First-principles data

## water attack on cluster-modeled SiCN (Si(CH3)(OH)2-NHSiH3) with Si-N bond rupture in aqueous solution, alt. to lowest path found, associative mechanism, pure H₂O, 3 additional explicit H₂O
ωB97M-V/SMD//B3LYP-D4 results
remark: this method missed its lab check; ωB97M-V's Si-N barriers are far below those from measured etch rates
free energy of activation ΔG_act (25 °C, max. rise from reactants or any prior minimum): 103.7 kJ mol⁻¹

## solution-phase oxidation by HO2⁻ of the Si–Si linkage in SiF3–Si(SiH3)3 (a cluster mimicking silicon, with water as solvent), stepwise oxidation mechanism, 3 additional explicit waters, etchant concentration 1 mol/L
ωB97M-V/C-PCM//B3LYP-D4 results
remark: this method missed its lab check
free energy of activation ΔG_act (25 °C, max. rise from reactants or any prior minimum): 37.4 kJ mol⁻¹
log10 of the pseudo-first-order Eyring rate constant per bond in s⁻¹ at 25 °C and 1 mol/L etchant: 6.2

## aqueous cleavage of the Si-Si bond of SiH(OSiH3)2-SiH3 (a cluster model of silicon's native oxide) by F⁻, 3 additional explicit waters, etchant concentration 1 mol/L, associative mechanism, alternative to the lowest-energy path located
DLPNO-CCSD(T)/CBS//B3LYP-D4 plus ωB97M-V/SMD solvation results
remark: this method missed its lab check; rough, as a constrained structure stands in for a saddle
free energy of activation ΔG_act (25 °C, max. rise from reactants or any prior minimum): 67.3 kJ mol⁻¹

## Si-N cleavage reaction in silicon nitride wet etching by aqueous OH⁻ (model cluster Si(NH2)2F-NHSiH3), no further explicit waters, etchant at 1 mol/L, associative path
LC-ωPBE-D3(BJ)/SMD//B3LYP-D4 results
remark: this method missed its lab check; with so few waters the separated reactants lie too high, so the etchant seems too reactive; ωB97M-V's Si-N barriers are far below those from measured etch rates
free energy of activation ΔG_act (25 °C, max. rise from reactants or any prior minimum): 77.8 kJ mol⁻¹
log10 of the pseudo-first-order Eyring rate constant per bond in s⁻¹ at 25 °C and 1 mol/L etchant: -0.8

## neutral hydrolysis of the B-F bond of [BF3-F]⁻ in water, extra explicit H2O: 3, medium: pure water, mechanism: direct with no adduct
ωB97M-V/SMD//B3LYP-D4 results
remark: this method missed its lab check
free energy of activation ΔG_act (25 °C, max. rise from reactants or any prior minimum): 132.5 kJ mol⁻¹
log10 of the pseudo-first-order Eyring rate constant per bond in s⁻¹ at 25 °C in pure water: -10.4

## the aqueous cleavage of the Si-O bond of Si(OH)3-OSi(OH)3 (a cluster model of SiO2) by H2F3⁻, 3 further explicit waters, etchant at 1 mol/L, associative path
LC-ωPBE-D3(BJ)/SMD//B3LYP-D4 results
remark: this method missed its lab check
free energy of activation ΔG_act (25 °C, max. rise from reactants or any prior minimum): 40.0 kJ mol⁻¹
log10 of the pseudo-first-order Eyring rate constant per bond in s⁻¹ at 25 °C and 1 mol/L etchant: 5.8

## splitting of the Si–Br bond in Si(SiH3)3–Br (a cluster mimicking Si after halogen-based etching) on reaction with HF under aqueous conditions, with 3 extra explicit water molecules and 1 M etchant, via an associative route
LC-ωPBE-D3(BJ)/SMD//B3LYP-D4 results
remark: this method missed its lab check; rough, as its top isn't a saddle
free energy of activation ΔG_act (25 °C, max. rise from reactants or any prior minimum): 46.5 kJ mol⁻¹
log10 of the pseudo-first-order Eyring rate constant per bond in s⁻¹ at 25 °C and 1 mol/L etchant: 4.6

## breaking of the Al-N bond in a cluster model of AlN, Al(OH)2(H2O)-NHAl(OH)2(H2O), on reaction with OH⁻ in the aqueous phase, 1 M etchant, +3 explicit H2O, hydrolytic cleavage
PBE0-D3(BJ)/SMD//B3LYP-D4 results
remark: this method missed its lab check; the metal has fewer neighbors than in many solids, so may react far more easily than its film; the metal may hold too few waters; ωB97M-V's barriers on metals are below measured ones; forms with a further bridge, which can be much lower, were left out
free energy of activation ΔG_act (25 °C, max. rise from reactants or any prior minimum): 52.2 kJ mol⁻¹
log10 of the pseudo-first-order Eyring rate constant per bond in s⁻¹ at 25 °C and 1 mol/L etchant: 3.6